Simulation summary

| crystal | case | theory | remark | harmonic wavenumber [cm-1] |
|---|---|---|---|---|
| OH-terminated α-cristobalite SiO2(101) with 4.9 single Si-OH groups per nm² | band of the O-H stretch of weakly hydrogen-bonded OH bonded to Si (one mode per cell) at the reacting site after the step O-H* + HfCp(NMe2)3 → O-Hf(C5H5)(NMe2)2* + HNMe2, 1.6 nm² cell | DFT (PBEsol) | such values missed their lab check in r2SCAN+rVV10; the product may have lower forms | 3555 |